{"formula": "hydroxylated α-Al2O3(0001) surface with 15.3 bridging OH groups per nm²", "case": "N atom (in a molecule with no bond to the surface; bonded to H, N and C; donating an H bond to O) of intact adsorbed benzotriazole, coverage 0.73 per nm²", "xc": "HSE06 ΔSCF on r²SCAN+rVV10 geometries", "remark": "its lab check passed, but had no case like this", "N 1s binding energy (referenced to the vacuum level of the adsorbate-free surface, calibrated to one measured line) [eV]": 405.21}
{"formula": "monoclinic HfO2", "sg": "P21/c", "case": "W_Hf–Si_Hf center, net spin 1 μB at charge +1 and 2 μB at charge 0, in a metastable form at charge 0", "xc": "HISS", "total mass-weighted distortion ΔQ (+1/0) [amu^½ Å]": 1.73, "ΔR_max between charge states +1 and 0 [Å]": 0.16}
{"formula": "α-cristobalite SiO2(101) surface with 4.9 single silanol groups per nm²", "case": "band of the antisymmetric C-H stretch of CH3 bonded to Si (6 modes per cell) at the reacting site before the step O-SiMe3* + Al2Me6 → O-Al2Me5* + SiMe4 (earlier: SiMe3(NMe2) binds at O-H and loses NMe2 as HNMe2), 1.6 nm² cell", "xc": "rev-vdW-DF2", "bond length averaged over the stretching bonds [Å]": 1.103}
{"formula": "cubic NTi", "sg": "Fm-3m", "case": "brittle cleavage along a (100) sheet of Cu solutes occupying Ti lattice sites, 2.79 Cu per nm² or 1 per 4 primitive cells of the plane, neutral cell, cut between atomic planes 2.12 Å apart, with Ti and N outermost on both sides", "xc": "r²SCAN+rVV10 on r²SCAN geometries", "remark": "not checked against measurements", "change in the work of rigid separation from the pure host value, per copper atom [eV]": -0.51, "σ_max of the rigid traction–separation curve (estimated at the r²SCAN peak position) [GPa]": 31.1, "relative change in maximum cleavage stress with respect to the pristine crystal, estimated at the separation where the r²SCAN traction peaks [%]": -8.5}
{"formula": "h-BN", "sg": "P63/mmc", "case": "C on B's site next to a vacancy of N, at the measured lattice, charge -1, spin 1/2, about C1 symmetry, nucleus: B with 3 N at 1.46 to 1.56 Å, 3.03 Å from the atom with the most spin", "xc": "r²SCAN on HSE06 geometries", "remark": "this charge is never the stable one; in a test radical the isotropic part was over 25% off the all-electron value", "a_iso(¹¹B) [MHz]": 0.00, "dipolar hyperfine coupling T of ¹¹B (A∥ = a_iso + 2T) [MHz]": 0.99}
{"formula": "m-O2Zr", "case": "Si_Zr–Nb_Zr center, charge -1, spin 1, about C1 symmetry, nucleus: Nb with 7 O at 2.15 to 2.30 Å, part of the defect and with the most spin", "xc": "hybrid DFT (HSE06)", "remark": "transition-metal guests' couplings missed their lab check; much of the isotropic part may be the PAW potential's error; the PAW potential put a test molecule's isotropic part far off; the orbital term is left out, and may be large", "isotropic hyperfine parameter a(⁹³Nb) [MHz]": -270}
{"formula": "amorphous InGaZnO_x (In/Ga/Zn molar ratio 2/3/1)", "case": "In atom (bonded to 4 O; to 5 O without the defect; 3.75 Å from the defect) at an O vacancy (charge +2; the missing O was bonded to 1 In and 2 Ga; nearest metals In at 1.9 Å, Ga at 2.5 Å, Ga at 2.6 Å, Ga at 3.0 Å and Ga at 3.3 Å)", "xc": "LAK on r²SCAN geometries", "remark": "such values missed their lab check, which had only other elements; a learned potential made the glass", "C_Q (e²qQ/h) of ¹¹⁵In [MHz]": -249}
{"formula": "cubic O3Y2", "case": "titanium interstitial migration, path: the lowest for long-range travel, charge +2", "xc": "DFT-PBEsol", "remark": "the supercell may bias an open shell's anisotropy; not checked against measurements", "lowest slope of migration energy vs. tensile biaxial strain in the (001) plane among hop orientations [meV/%]": -101, "biaxial strain sensitivity of the activation energy for migration, (001) plane, tension positive, signed maximum over orientations [meV/%]": 18, "minimum strain derivative of the migration barrier over orientations, uniaxial stress along [110] (tensile strain positive) [meV/%]": -97, "max. dE_m/dε over orientations (uniaxial stress ∥ [110], tensile ε > 0) [meV/%]": 65}